{"compound": "BaGa2As2", "space_group": "P2_1/c, no. 14", "method": "r2SCAN", "electronic contribution to the dielectric constant from r2SCAN": 11.41}
{"compound": "Cu6Zn3Sn3Se4S8", "space_group": "Cm", "system": "Pt on Cu's site", "method": "r2SCAN, against HSE06's band edges", "defect acceptor level above the valence band edge [eV]": 0.68, "distance of the deepest charge transition level from the closer band edge [eV]": 0.24, "peak emission energy Eem of the defect [eV]": 0.58, "classical capture barrier [eV]": 0.80}